Compound, System, Method, Remark, "log10(net TOF / s⁻¹) at 150 °C, without competing reactions", "log10(net TOF / s⁻¹) at 250 °C, without competing reactions", "log10(net TOF / s⁻¹) at 350 °C, without competing reactions"
a-SiO2 (4.1 OH/nm²), "reaction O-H* + AlCl3 → O-AlCl2* + HCl at a full inhibitor layer of (dimethylamino)trimethylsilane (bound by SiMe3(NMe2) + H* → SiC3H9* + C2H7N; 2.8 per nm²), less one molecule per cell,, in-plane cell area 1.45 nm², pressure of the gas 10 Pa", transition-state theory on r2SCAN+rVV10, not checked against measurements; one patch of a glass that a learned potential made; the slab has a lower form; with estimated vibrations, 4.3, 4.3, 4.3